Simulation summary

Compound  Symmetry  System  Functional  Remark  Electron affinity [eV]  experiment
Na2Te  Fm-3m  (110) surface, 10.4 Å film  HSE06@PBE  -  2.39  -
ordered W0.5Mo0.5O3  Pm  sheet, layer number N = 1  vdW-DF-C09  doubtful  7.02  -
(001) pyrite-type RuTe2 surface  -  film thickness 9.7 Å  PBE0@PBE  -  3.95  -
(11-20) ordered SnS0.5Te0.5 surface  R-3m  film thickness 8.5 Å  HSE06 hybrid DFT  -  3.66  -
IInTe  P21/c  sheet, layer number N = 1  r2SCAN+D3(BJ)  -  4.04  -
KYF4 (potassium yttrium fluoride)  -  (11-20) film, thickness ≈ 8 Å, indices referred to the ordered cell  DFT-LDA  -  1.66  -
Bi2SSeTe  R3m  sheet, 2-layer slab  PBE+D3  doubtful  4.64  -
příbramite (CuSbSe2)  Pnma  (010) surface plane, film thickness 8.1 Å  DFT (PBE)  -  4.53  CuSbSe2 (Pnma): electron affinity = 3.84 eV (hydrazine solution-processed film, from valence band edge plus gap)
(100) O2Si surface  P21  film thickness 4.4 Å  PBE0@PBE  -  2.14  O2Si (amorphous): electron affinity = 0.9 eV (300 K, approximate)
2H epsilon-GaSe  -  sheet, 3-layer slab  PBE0@PBE  -  3.43  GaSe (phase not stated): electron affinity = 3.35 eV
(100) matlockite ClFPb surface  P4/nmm  film thickness 6.0 Å  HSE06@PBE  -  2.57  -
ZrO2  P42/nmc  (100) surface, 10.7 Å film  SCAN  -  1.96  ZrO2 (phase not stated): electron affinity = 2.4 eV
(100) GeO4Zr surface  Cmmm  film thickness 6.5 Å  DFT (PBEsol)  -  6.18  -
Sc5InN6 (scandium indium nitride)  C2/m  (010) surface plane, film thickness 14.5 Å  optB88-vdW  -  3.38  -
SSeTi  P-3m1  sheet, layer number N = 1  PBE+D3(BJ)  -  5.67  -
Tl2Ti2AsPSe10  Cm  sheet, 2 layers  HSE06 hybrid DFT  -  4.51  -